formula, theory, theoretical direct gap Eg^dir [eV], experimental value
chalcopyrite zinc tin arsenide, HSE06, 0.70, "band gap = 0.73 eV (chalcopyrite, 300 K)"